We ran r2SCAN+rVV10 on CoCp2 adsorbed on Si(100)-(2×1), with one NH2 and one H on each dimer, and every NH2 on the same side of the row (molecular adsorbate, areal density 0.85 nm⁻²) and found that its nearest nonbonded approach of adsorbate C to surface H is 2.55 Å, its largest change in Co-C bond length on adsorption is -0.040 Å and its maximum change in C–C bond length upon adsorption is 0.018 Å.